Crystal	Space group	System	Method	Remark	Surface formation energy [J/m²]
TiIrZn₂(110) surface	F4̄3m, no. 216	slab thickness = 8.6 Å	HSE06	doubtful: it includes the strain energy of another functional's geometry	1.68
Sr4Sb2N	I4/mmm	(100) surface, 10.0 Å film	r2SCAN+SOC	doubtful: it includes the strain energy of another functional's geometry	0.67
In₃Ga₂AsSb₄(010) surface	Cm, no. 8	slab thickness = 8.9 Å	PBEsol	-	0.48
Cd₅Se₂Te₃(100) surface	Imm2, no. 44	slab thickness = 6.7 Å	PBEsol+D3(BJ)	doubtful: it includes the strain energy of another functional's geometry	0.54